We ran PBEsol on MoPtAl in Cmmm and found that its cell volume per atom is 15 Å³/atom.
When C10Br8N2 in P21/c is calculated with rVV10, the cell volume per atom is 20 Å³/atom.
When CdBe4S2Se3 in I-4m2 is calculated with PBEsol, the cell volume per atom is 18 Å³/atom.
We ran r2SCAN on CaLaIrZn in Amm2 and found that its cell volume per atom is 25 Å³/atom.